near-interface O vacancy complexed with 2 H atoms at a-SiO2/monolayer MoS2, 1.8 angstroms inside the SiO2 (amorphous) from interface 1 by TASK (remark: one site in one model; one charge is only metastable; the passivant doesn't stay bonded at the defect; includes a wider rearrangement of the stack; an unsure charge correction; the same calculation in HSE06 missed its lab check) => Fermi level at the +4/+2 charge-state crossover, relative to the monolayer MoS2 VBM -0.94 eV, Fermi level at the +4/0 charge-state crossover, relative to the monolayer MoS2 VBM -1.42 eV